Calculated properties

Formula	Symmetry	System	Theory	Remark	Result	expt.
AsIW	P-6m2	at 1 GPa	PBE+D3(BJ)	-	density of states within about 0.2 eV of the Fermi energy 0.738 states/eV per atom	-
Co3Ir2Ni	C2/m	+1.2% uniaxial strain parallel to [001]	PBE	-	density of states within about 0.2 eV of the Fermi energy 1.285 states/eV per atom; spin polarization near the Fermi level -20.40 %; maximum site-projected spin moment 1.659 μB	-
Al4N3Sb	P3m1	at 2 GPa	r2SCAN	-	density of states within about 0.2 eV of the Fermi energy 0.132 states/eV per atom	-
MoReS7SeTi2	-	freestanding sheet	PBEsol	-	density of states within about 0.2 eV of the Fermi energy 0.259 states/eV per atom	-
Al2NbNi	I-4m2	+1% uniaxial strain parallel to [100]	WC	-	density of states within about 0.2 eV of the Fermi energy 0.866 states/eV per atom; mean Fermi velocity ⟨v_F⟩ 2.865 10⁵ m/s	-
CuK2NbO4	P-6m2	-	AM05	-	density of states within about 0.2 eV of the Fermi energy 0.188 states/eV per atom	-
N2NbV	Pmm2	under biaxial strain of +2.25% in the (001) plane, other dimensions fixed	r2SCAN	-	density of states within about 0.2 eV of the Fermi energy 0.099 states/eV per atom; strain energy E_s 24.48 meV atom⁻¹; avg. in-plane stress (+ = tension) 17.08 GPa	-
MoN2Ti	P-3m1	-	PBEsol	doubtful	density of states within about 0.2 eV of the Fermi energy 0.256 states/eV per atom	-
FeNi3	I4/mmm	-	PBEsol	-	density of states within about 0.2 eV of the Fermi energy 0.993 states/eV per atom; spin polarization near the Fermi level -66.60 %; maximum site-projected spin moment 2.744 μB; energy per atom referenced to the P2/m structure -34.11 meV atom⁻¹	FeNi3 (Cu3Au type, Pm-3m): ordered moment = 2.99 μB (for Fe, ordered state)
neodymium oxyselenide	P-3m1	(0001)-plane biaxial strain: -2%	PBE	doubtful	density of states within about 0.2 eV of the Fermi energy 2.278 states/eV per atom; strain energy E_s 9.991 meV atom⁻¹	-
CdNiTe4Ti	-	freestanding sheet	WC	-	density of states within about 0.2 eV of the Fermi energy 0.790 states/eV per atom; spin polarization near the Fermi level -5.02 %; maximum site-projected spin moment 0.149 μB	-
ordered Ru2Sb0.5P0.5	P4mm	-	rev-vdW-DF2	-	density of states within about 0.2 eV of the Fermi energy 0.939 states/eV per atom	-
CuBSe2	Cm	at 5 GPa	PBEsol	-	density of states within about 0.2 eV of the Fermi energy 0.375 states/eV per atom; mean Fermi velocity ⟨v_F⟩ 4.072 10⁵ m/s	-
TiWCN	P3m1	-2% uniaxial strain along [0001]	PBEsol	-	density of states within about 0.2 eV of the Fermi energy 0.539 states/eV per atom; mean Fermi velocity ⟨v_F⟩ 2.399 10⁵ m/s; maximum site-projected spin moment 0.002 μB; strain energy E_s 9.897 meV atom⁻¹; uniaxial tensile stress (negative in compression) -15.71 GPa	-
CdMg2Bi2	P-3m1	-	r2SCAN+D3(BJ)	-	density of states within about 0.2 eV of the Fermi energy 0.202 states/eV per atom	-
Ga3Y	Pm-3m	lattice fixed to that of YAl3	r2SCAN	-	density of states within about 0.2 eV of the Fermi energy 0.414 states/eV per atom; G_VRH 42.56 GPa; Young's modulus (Voigt–Reuss–Hill average) 107.1 GPa; elastic stiffness coefficient c11 133.7 GPa; elastic stiffness coefficient c12 44.11 GPa; elastic stiffness coefficient c44 41.13 GPa	-
ditungsten carbide	P-31m	(10-10)-plane biaxial strain: +2.4%	LAK	-	density of states within about 0.2 eV of the Fermi energy 0.576 states/eV per atom; strain energy E_s 25.86 meV atom⁻¹; avg. in-plane stress (+ = tension) 13.52 GPa	-
Cu3Au-type MnNi3	-	-	r2SCAN	-	density of states within about 0.2 eV of the Fermi energy 0.491 states/eV per atom; spin polarization near the Fermi level -31.43 %; maximum site-projected spin moment 3.628 μB	ordered moment = 3.18 μB (Cu3Au type, ordered, for Mn, 298 K, neutron diffraction)
Ba2O6TaTi	P4/mmm	-	PBE	-	density of states within about 0.2 eV of the Fermi energy 0.216 states/eV per atom	-
Fe2MnSi	Fm-3m	-	PBEsol	-	density of states within about 0.2 eV of the Fermi energy 0.994 states/eV per atom; mean Fermi velocity ⟨v_F⟩ 1.339 10⁵ m/s; spin polarization near the Fermi level 98.04 %; maximum site-projected spin moment 2.401 μB	-
NbS4W	-	freestanding sheet	PW91+SOC	-	density of states within about 0.2 eV of the Fermi energy 0.449 states/eV per atom	-
Ta4NbC5	R-3m	-3% uniaxial strain along [0001], other dimensions held	LDA (VWN)	-	density of states within about 0.2 eV of the Fermi energy 0.351 states/eV per atom	-
NiInCu	I4mm	at 3 GPa	r2SCAN	-	density of states within about 0.2 eV of the Fermi energy 0.455 states/eV per atom; mean Fermi velocity ⟨v_F⟩ 7.282 10⁵ m/s	-
bct tin	I4/mmm	-	PBE+D3	-	density of states within about 0.2 eV of the Fermi energy 0.518 states/eV per atom; mean Fermi velocity ⟨v_F⟩ 15.43 10⁵ m/s; G_VRH 8.14 GPa; Young's modulus (Voigt–Reuss–Hill average) 23.11 GPa; elastic stiffness coefficient c11 59.53 GPa; elastic stiffness coefficient c12 42.03 GPa	Sn (I41/amd): shear modulus = 18 GPa (cast); Sn (body-centred tetragonal, I41/amd): Young's modulus = 55 GPa